Computed values

Re₃B (No. 167)
functional: Meep, on r2SCAN
wire-grid extinction ratio at 248 nm: 35.0 dB
wire-grid transmittance at 248 nm: 50 %

Sr₂Cu(PO₄)₂ (No. 12)
functional: r2SCAN+U
free path beyond which half of the heat is carried at 300 K by the Boltzmann equation in r2SCAN+U: 14.3 nm
share of the heat-carrying phonons' scattering that is by four-phonon collisions at 300 K by the Boltzmann equation in r2SCAN+U: 16.3 %